Simulation summary

Rb2NaTcO4 (space group I-4); revPBE0; average volume per atom: 19.4 Å³/atom
tetragonal In2STe2 (space group I41md); r2SCAN; average volume per atom: 41.1 Å³/atom